vanadium disilicide [#180], randomly placed V atoms on Si sites, 9% of Si sites, equivalent to 5.8 per 100 total lattice sites; DFT-PBEsol; shortest distance from V to the nearest V 2.44 Å; shortest distance from V to the nearest Si 2.45 Å; shortest distance from Si to the nearest Si 2.43 Å